Simulation summary

| Compound | System | Theory | Remark | Result |
|---|---|---|---|---|
| alpha-cristobalite SiO2 (101) surface, single silanol coverage 4.9 /nm² | reaction O-H* + AlMe3 → O-AlMe2* + CH4 (first ligand exchange), 1.63 nm² cell | ωB97M-V//r2SCAN+rVV10 | r2SCAN+rVV10 missed its lab check on barriers | activation energy with respect to the adsorbed reactant 0.62 eV; transition-state energy relative to the separated reactants -0.44 eV; backward barrier from the adsorbed products 2.16 eV |
| Si(110), with one H on each top Si atom | reaction Si2H6 → SiH2(SiH3)* + H* (opening one of the surface's Si-Si bonds), 1.25 nm² cell | rev-vdW-DF2//r2SCAN+rVV10 | r2SCAN+rVV10 missed its lab check on barriers | energy barrier with respect to the adsorbed state 2.43 eV; transition-state energy relative to the separated reactants 2.18 eV |